Computed values

| Compound | Case | Method | Remark | Guest harm. vib. freq. (highest, glass fixed) [cm-1] | 2nd highest harmonic eigenfrequency of the guest with the glass immobilised [cm-1] |
|---|---|---|---|---|---|
| low-density amorphous SiO2 | one Xe atom, at one cell's bottleneck, in a ring of 10 Si and 10 O atoms, centred 2.04 Å from the nearest atom of the undisturbed glass, closest contact Xe to O 2.93 Å, at the transition state | r²SCAN+rVV10 | the glass is a bond-switching model | 130 | 90 |